DFT results

Crystal & Symmetry & Case & Theory & Remark & Result \\
\hline
Zn2SeTe & P-4m2 & +1% uniaxial strain along [001] & Stillinger-Weber (force field) & - & strain energy 0.507 meV atom⁻¹; uniaxial stress (tension positive) 0.634 GPa \\
NbRhGe & F-43m, #216 & +1.5% uniaxial strain along [110], other dimensions held & LDA & - & strain energy 3.566 meV atom⁻¹; uniaxial stress (tension positive) 4.609 GPa \\
InFeB2O6 & R-3 & +1% uniaxial strain along [11-20] & MACE-MPA-0 (machine-learned potential) & not the ground state & strain energy 0.757 meV atom⁻¹; uniaxial stress (tension positive) 2.420 GPa \\
Mg3BN3 & P4/mmm, #123 & +3% biaxial strain in the (001) plane, other dimensions held & LDA & - & strain energy 17.49 meV atom⁻¹; mean in-plane stress (negative in compression) 8.244 GPa \\
ScGaZnO4 & R3m, #160 & -0.75% biaxial strain in the (0001) plane & GGA-PBEsol & - & strain energy 1.194 meV atom⁻¹; mean in-plane stress (negative in compression) -2.334 GPa \\
ordered Zr1.5Ti1.5Te2 & Amm2, #38 & +2% uniaxial strain along [100] & HSE06+D3(BJ) & - & strain energy 6.046 meV atom⁻¹; uniaxial stress (tension positive) 4.530 GPa \\
BaTeSe2 & P4mm, #99 & +2% biaxial strain in the (001) plane, other dimensions held & r²SCAN & - & strain energy 10.95 meV atom⁻¹; mean in-plane stress (negative in compression) 2.625 GPa \\
Mn3FeNi2 & P4/mmm & +1.5% biaxial strain in the (110) plane & MEAM (force field) & - & strain energy 4.640 meV atom⁻¹; mean in-plane stress (negative in compression) 4.079 GPa \\
PbCd3Se3Te & Pmm2, #25 & -3% biaxial strain in the (010) plane & r²SCAN & - & strain energy 7.956 meV atom⁻¹; mean in-plane stress (negative in compression) -1.221 GPa \\
CdBe4S2Se3 & Imm2, #44 & -1.5% uniaxial strain along [010] & PET-OMat-S (machine-learned potential) & - & strain energy 1.496 meV atom⁻¹; uniaxial stress (tension positive) -1.779 GPa \\
zinc-blende ZnSe & F-43m, #216 & +4.5% uniaxial strain along [110] & PET-OMat-S+D3(BJ) (machine-learned potential) & - & strain energy 9.973 meV atom⁻¹; uniaxial stress (tension positive) 3.116 GPa \\
Hf2Mn3Ga & R-3m, #166 & +0.5% biaxial strain in the (0001) plane & PET-OMat-S (machine-learned potential) & - & strain energy 0.661 meV atom⁻¹; mean in-plane stress (negative in compression) 1.448 GPa \\
theta-Al2O3 & C2/m & -2% biaxial strain in the (001) plane & PET-MAD-S 1.6 (machine-learned potential) & - & strain energy 9.853 meV atom⁻¹; mean in-plane stress (negative in compression) -8.622 GPa \\
ordered In0.6Al0.4P0.4Sb0.6 & R3m, #160 & +3% uniaxial strain along [1-100], other dimensions held & GGA-PBEsol & - & strain energy 6.606 meV atom⁻¹; uniaxial stress (tension positive) 2.428 GPa \\
In2Ga3NAs4 & R3m, #160 & +1% biaxial strain in the (0001) plane & PET-OMat-S (machine-learned potential) & - & strain energy 1.926 meV atom⁻¹; mean in-plane stress (negative in compression) 1.285 GPa \\
ordered Cd0.4Mg0.6S0.4Te0.6 & R3m, #160 & -1% biaxial strain in the (0001) plane & PET-MAD-S 1.6 (machine-learned potential) & - & strain energy 1.516 meV atom⁻¹; mean in-plane stress (negative in compression) -0.809 GPa \\
In4As2NP & Cm, #8 & +3% uniaxial strain along [001], other dimensions held & HSE06 & - & strain energy 6.990 meV atom⁻¹; uniaxial stress (tension positive) 3.145 GPa \\
wurtzite CdS & P63mc & +2.25% shear strain between [0001] and [1-100] & r²SCAN & - & strain energy 0.589 meV atom⁻¹; shear stress 0.329 GPa \\
Ga2AlAs3 & I-4m2, #119 & +2% biaxial strain in the (001) plane & r²SCAN & - & strain energy 6.543 meV atom⁻¹; mean in-plane stress (negative in compression) 2.299 GPa \\
TiGeO4 & I-4m2, #119 & -1% biaxial strain in the (001) plane & rigid-ion Morse (force field) & - & strain energy 2.336 meV atom⁻¹; mean in-plane stress (negative in compression) -3.479 GPa \\
BN & F-43m, #216 & -1% biaxial strain in the (111) plane & PET-OMAD-S (machine-learned potential) & - & strain energy 3.701 meV atom⁻¹; mean in-plane stress (negative in compression) -10.27 GPa \\
Mg2Zn2S3Te & Amm2 & -3.6% uniaxial strain along [010], other dimensions held & r²SCAN & - & strain energy 10.10 meV atom⁻¹; uniaxial stress (tension positive) -3.934 GPa \\
AlN & Fm-3m, #225 & -3.6% biaxial strain in the (001) plane & AM05 & - & strain energy 39.27 meV atom⁻¹; mean in-plane stress (negative in compression) -22.77 GPa \\
Ga2AlP3 & P3m1, #156 & +2% biaxial strain in the (0001) plane & GFN1-xTB (tight binding) & - & strain energy 7.965 meV atom⁻¹; mean in-plane stress (negative in compression) 2.820 GPa \\